First-principles data

At the PBEsol on rescaled r2SCAN geometries level, H trapped at a vacancy of Co in CoSi in P213 (H next to 2 Co and 1 Si) (remark: not checked against measurements) shows a ZPE-uncorrected E_bind(H_i–vacancy) with attraction taken as positive of 0.24 eV and a vacancy trap binding energy for the hydrogen interstitial (attraction positive, r2SCAN ZPVE included) of 0.26 eV.